Computed values

| compound | symmetry | method | result |
|---|---|---|---|
| Cd5Rb2As4 | Cmcm | HSE06 | calculated lowest direct bandgap 0.40 eV; calculated band gap with SOC 0.32 eV; calculated smallest direct gap including spin–orbit coupling (SOC) 0.32 eV |
| Pb2O2H2BrCl | Cm | r²SCAN | me*[100] 0.26 m0; me* along b 0.41 m0; me* (⊥ ab) 1.6 m0 |